Simulation summary

Compound & System & Theory & Weight of Sc-centered 3d orbitals in the relaxed anion's excess-electron orbital [%] & Weight of Sc-centered 4s orbitals in the relaxed anion's excess-electron orbital [%] & Fraction of the excess-electron orbital not spanned by the occupied free-atom shells at the anion equilibrium geometry [%] & RMS radius of the excess-electron orbital in the relaxed anion [angstrom] \\
\hline
gaseous ScCl2(OtBu) & name: (tert-butoxo)dichloroscandium & ωB97M-V//ωB97X-D3(BJ) & 56 & 29 & 14 & 1.7 \\